Computed values

B1WC predicts that PbSnCl₂I₂ in #2 (remark: doubtful: it includes the strain energy of another functional's geometry) has a ΔH_mix relative to PbClI (C2/m) and SnClI (C2/m) of 0.275 meV/atom.